First-principles data

With r2SCAN, we obtain for Si substituting for Mo in MoN (P3m1) (1 in 18) a unit-cell edge length a of 2.858 Å, a cell parameter along the c axis of 2.827 Å, an average of the 6 shortest interatomic distances from the doping site of 2.044 Å and a ΔV_atom/V_atom of -0.752 %.